Formula & Space group & System & Theory & Remark & Result \\
\hline
scandium hafnium nitride Sc2Hf3N4 & C2/m & - & r²SCAN & - & volume 12.8 Å³/atom \\
lithium niobium oxide LiNb2O5 & P1 & (001) facet & r²SCAN & - & surface energy 1.03 J/m2 \\
CuGePSe & R3m & - & r2SCAN, from the optical spectrum & - & plasma energy of the free electrons 1.51 eV \\
bismuth manganese aluminum oxide BiMnAlO5 & Pbam & - & r2SCAN+U & - & bulk modulus 186 GPa \\
scandium indium nitride Sc2InN & P6_3/mmc & temperature: 750 & HSE & without scattering by electrons; metallic, and in good metals electrons carry most of the heat; the lattice part leaves out scattering by electrons, so may be too high & lattice thermal conductivity in its best direction at 750 K by the Boltzmann equation in HSE06 4.34 W/(m K); mean lattice thermal conductivity with one isotope of each element at 750 K by the Boltzmann equation in HSE06 3.85 W/(m K); lattice thermal conductivity along a at 750 K by the Boltzmann equation in HSE06 4.34 W/(m K); lattice thermal conductivity along b at 750 K by the Boltzmann equation in HSE06 4.34 W/(m K); lattice thermal conductivity along c at 750 K by the Boltzmann equation in HSE06 2.87 W/(m K) \\
Ta3CoAl2C & Fd-3m & - & r²SCAN & - & width of the hyperbolic range of photon energy 0.00 eV; chroma C* 5; lightness L* 77.9; redness a* 1; yellowness b* 5; least plasma energy over polarisations 2.31 eV \\
silver magnesium indium sulfide AgMg2InS4 & Cm & - & HSE & - & calculated least direct gap 1.75 eV \\
cristobalite-like GeSe2 & I-42d & - & ensemble Monte Carlo (on r2SCAN's valleys corrected by HSE06) & - & drift velocity of electrons at 20 kV/cm 0.106 10⁷ cm/s \\
Ba8HfTi7O24 & I4mm & - & r2SCANh & without LO-TO splitting & top optical phonon 818 cm-1 \\
Y4N3 & R-3m & (01-15) surface & r2SCAN+rVV10 & - & work function 2.76 eV \\
(211) intermetallic ScRhGa3 surface & Pm-3m & - & r²SCAN & - & surface energy 1.40 J/m2 \\
La2SiO5 & P21/c & (010) surface & r²SCAN & - & surface energy 0.89 J/m2 \\
LuYO2(O2) & Cm & temperature: 300 & HSE & - & lattice thermal conductivity in its best direction at 300 K by the Boltzmann equation in HSE06 16.34 W/(m K); mean lattice thermal conductivity with one isotope of each element at 300 K by the Boltzmann equation in HSE06 14.60 W/(m K); share of the heat-carrying phonons' scattering that is by four-phonon collisions at 300 K by the Boltzmann equation in HSE06 2.9 %; free path beyond which half of the heat is carried at 300 K by the Boltzmann equation in HSE06 53.5 nm; lattice thermal conductivity along a at 300 K by the Boltzmann equation in HSE06 16.32 W/(m K); lattice thermal conductivity along b at 300 K by the Boltzmann equation in HSE06 15.76 W/(m K) \\
Dion–Jacobson RbCa2Nb3O10 & - & - & HSE & - & calculated least direct gap 3.54 eV \\
scandium niobium nitride Sc4NbN5 & I4/m & - & r²SCAN & - & net moment 0.00 μB/atom \\
yttrium tantalum oxide YTa3O9 & P2_1/m & (101) facet & r²SCAN & - & ionization energy 6.18 eV \\
intermetallic Sc3RuAg2 & Cmmm & - & r2SCAN, with independent particles & - & film's extinction coefficient k at 248 nm 2.25; film's refractive index n at 248 nm 1.66 \\
iron oxide Fe9O10 & P-1 & gap: own, wavelength: 633, thickness: 200 & r2SCAN+U with independent particles and r2SCAN+U's gap, at long wavelengths & - & long-wave refractive index by independent particles 2.40; long-wave birefringence by independent particles 0.241 \\
indium aluminum antimonide InAl4Sb5 & Imm2 & - & r2SCAN+rVV10 & - & bulk modulus 55 GPa \\
hafnium indium oxide Hf3InO & Cmcm & (023) facet & r²SCAN & - & work function 3.82 eV \\
scandium bismuth telluride Sc3Bi2Te & I4/mmm & - & r²SCAN & - & bulk modulus 65 GPa \\
Mg3ZnO4 & Pm-3m & - & r²SCAN & - & bulk modulus 175 GPa \\
(321) intermetallic RbHg2In4 surface & I4/mmm & - & r2SCAN+rVV10 & - & surface energy 0.31 J/m2 \\
KLaSi(CN2)4 & P2_12_12 & - & HSE & - & calculated least direct gap 5.35 eV \\